{"formula": "Bi3LiO4At2", "sg": "Amm2", "xc": "r2SCAN shifted to the HSE06 gap + spin-orbit coupling", "n (E ∥ a, λ = 589 nm)": 3.05, "nb(589 nm)": 3.14, "refractive index at 589 nm for light polarized along c": 2.98}
{"formula": "Li2ScInCl6", "sg": "R-3", "xc": "r2SCAN+rVV10 shifted to the HSE06 gap", "ordinary refractive index at 589 nm": 1.84, "refractive index at 589 nm for light polarized along c": 1.89}
{"formula": "ZnHoCsTe3", "sg": "Cmcm", "xc": "r2SCAN+rVV10 shifted to the HSE06 gap", "n (E ∥ a, λ = 589 nm)": 2.93, "nb(589 nm)": 2.62, "refractive index at 589 nm for light polarized along c": 2.86}
{"formula": "VSe2O6", "sg": "P4cc", "xc": "r2SCAN+U shifted to the HSE06 gap", "ordinary refractive index at 589 nm": 2.00, "refractive index at 589 nm for light polarized along c": 2.02}